DFT results

HSE06+D3(BJ) run on Na2PtBr6 (sodium platinum bromide) (space group R-3) finished: elastic stiffness coefficient c33 = 25.07 GPa, elastic stiffness coefficient c44 = 10.66 GPa, maximum phonon frequency at Γ (simulation cell) = 243.4 cm-1, isotropic Poisson ratio (VRH) = 0.277